First-principles data

## alpha-quartz SiO2 (space group P3221), Zr on Si's site next to a vacancy of Si, net spin 0 μB at charge -2 and 1 μB at charge -3, in a metastable form at charge -2
r²SCAN results
remark: it has rearranged away from the named sites; the same atoms are lower as another defect; a lower electronic state was found; one charge is never the lowest (negative U); an unsure charge correction; such energies were too low in their lab check
vertical excitation energy from the defect level to the CBM, initial charge state -3: 4.59 eV
vertical emission energy for radiative capture of a hole by the defect in charge state -3: 2.02 eV